Computed values

With r²SCAN, we obtain for ordered Cs₁.₈₇₅Rb₀.₁₂₅SnBr₁.₅Cl₄.₅ (Pmm2) a mean atomic volume of 33.1 Å³ per atom.
Calculations on carbonyl sulfide (R3m) with BSE on r2SCAN yield an O K-edge linear dichroism of 9.00 Mb and an energy of the first O K-edge peak below the conduction band minimum (BSE) of 5.4 eV.
Calculations on ZrScAcBaO₆ (P1) with r2SCAN, of the electrons alone, at long wavelengths yield a birefringence Δn of 0.025 and an index of refraction (n) of 2.121.
With r2SCAN+rVV10, we obtain for the (211) face of AlNaTe₂ (I-42d) a surface energy σ of 0.45 J/m2.